Crystal  Symmetry  Case  Functional  Remark  Result
wurtzite ZnO  P63mc, No. 186  Te substituting for O, overall spin moment 0 μB when the defect charge is +4, 1 μB when it is +3, metastable arrangement when it is +3  r2SCAN  the same atoms are lower as another defect; one charge is never the lowest (negative U); an unsure charge correction; one charge would lose its carrier to a band; such energies were too low in their lab check  vertical emission energy if radiative (electron capture at charge +4) 0.65 eV; vertical photoionization energy (hole release from charge +4) 0.61 eV
4H-SiC  P63mc  Mg on Si's site next to Si on C's site, on the quasi-cubic site of C and the quasi-cubic site of Si, net spin 1 μB at charge +3 and 2 μB at charge +2  HSE06  it has rearranged away from the named sites; one charge is never the lowest (negative U); such energies were too low in their lab check  vertical emission energy if radiative (electron capture at charge +3) 1.21 eV; vertical photoionization energy (electron release from charge +2) 2.39 eV; vertical emission energy if radiative (hole capture at charge +2) 0.75 eV; vertical photoionization energy (hole release from charge +3) 1.93 eV
monoclinic HfO2  P21/c  interstitial Ni, net spin 1 μB at charge +1 and 0 μB at charge 0  r2SCAN  a lower electronic state was found; the host also self-traps holes; such energies were too low in their lab check  vertical emission energy if radiative (hole capture at charge 0) 1.71 eV
monoclinic Ga2O3  -  Mo substituting for Ga, Ga sublattice position coordinated by 6 O atoms, mean separation 2.00 Å, total spin magnetization 1 μB (charge state +2), 2 μB (charge state +1)  r2SCAN  such energies were too low in their lab check  vertical emission energy if radiative (electron capture at charge +2) 0.69 eV; vertical photoionization energy (electron release from charge +1) 2.51 eV
HfZrO4  Pc  Sc on Hf's site, net spin 2 μB at charge +1 and 1 μB at charge 0  DD-r2SCAN  the same atoms are lower as another defect; such values missed their lab check  vertical emission energy if radiative (electron capture at charge +1) 4.09 eV
wurtzite AlN  P63mc, No. 186  defect pair of Ga substituting for Al and an Al vacancy, overall spin moment 1 μB when the defect charge is -2, 0 μB when it is -3, metastable arrangement when it is -2  HSE06  such energies were too low in their lab check  vertical emission energy if radiative (electron capture at charge -2) 1.95 eV; vertical photoionization energy (electron release from charge -3) 3.44 eV; vertical emission energy if radiative (hole capture at charge -3) 2.15 eV; vertical photoionization energy (hole release from charge -2) 3.64 eV
hexagonal La2O3  P-3m1  Cr on La's site, net spin 2 μB at charge +1 and 3 μB at charge 0  HISS  the host also self-traps holes; such values missed their lab check  vertical emission energy if radiative (hole capture at charge 0) 1.25 eV; vertical photoionization energy (hole release from charge +1) 4.83 eV
monoclinic ZrO2  P21/c  interstitial C, net spin 1 μB at charge -1 and 0 μB at charge -2, in a metastable form at charge -2  r2SCAN  one charge is never the lowest (negative U); such energies were too low in their lab check  vertical emission energy if radiative (electron capture at charge -1) 0.10 eV; vertical photoionization energy (electron release from charge -2) 2.29 eV
Si-I  -  defect pair of Ge at a substitutional site and S at a substitutional site, μ_tot(q = +1) = 1 μB, μ_tot(q = 0) = 0 μB  DD-r2SCAN  such values missed their lab check  vertical emission energy if radiative (electron capture at charge +1) 0.18 eV; vertical photoionization energy (electron release from charge 0) 0.27 eV; vertical emission energy if radiative (hole capture at charge 0) 0.88 eV; vertical photoionization energy (hole release from charge +1) 0.97 eV
alpha-Al2O3  R-3c  interstitial Mo, net spin 1 μB at charge +5 and 2 μB at charge +4  DD-r2SCAN  the same atoms are lower as another defect; an unsure charge correction; such values missed their lab check  vertical emission energy if radiative (electron capture at charge +5) 7.71 eV; vertical photoionization energy (electron release from charge +4) 10.04 eV; vertical emission energy if radiative (hole capture at charge +4) 0.11 eV; vertical photoionization energy (hole release from charge +5) 2.44 eV
ZnGaInO4  P2/m, No. 10  defect pair of Si substituting for Ga and a Ga vacancy, no cation disorder, net spin moment 1 μB in charge state -1 and 0 μB in charge state -2, charge state -1 being a metastable configuration  HISS  one charge is never the lowest (negative U); such values missed their lab check  vertical emission energy if radiative (electron capture at charge -1) 0.72 eV; vertical photoionization energy (electron release from charge -2) 3.30 eV; vertical emission energy if radiative (hole capture at charge -2) 0.75 eV; vertical photoionization energy (hole release from charge -1) 3.33 eV